First-principles data

| Crystal | Symmetry | System | Method | Result |
|---|---|---|---|---|
| rutile O2Sn | P4_2/mnm, tetragonal | Br(O) center, 1 in 16 | PBEsol | substitution energy 4.4 eV |
| Ir5Ru7 | P3m1, trigonal | - | r2SCAN | formation energy 0.0 eV per atom |